{"formula": "CaF2-type iron disilicide", "case": "(111) facet, thickness t = 12.4 Å", "xc": "RPBE", "density of states within about 0.2 eV of the Fermi energy [states/eV per atom]": 0.814, "largest local magnetic moment (spin contribution) [μB]": 0.000}